Simulation summary

We ran hybrid DFT (HSE06) on the orthorhombic distrontium silicide(100) surface (top layer Sr, then Sr, from the bulk band edges) and found that its electron affinity is 1.51 eV.
We ran DFT (r2SCAN) on the BaYF₅(001) surface in C2/c (top layer F, then F and BaYF, from the bulk band edges) and found that its ionization energy is 8.79 eV.
When the KNaMoO₂F₄(111) surface in P4/nmm (top layer O, then MoF₃) is calculated with DFT (r2SCAN), the tensile surface stress averaged over directions is -0.1 N/m.
We ran DFT (r2SCAN) on the Zr₅AgSb₃(0001) surface in P6₃/mcm (top layer half a layer of Zr₂Ag, then Zr₃Sb₃) and found that its outer atoms move out from slab middle (Zr) is -0.26 Å and its outer atoms move out from slab middle (Ag) is -0.03 Å.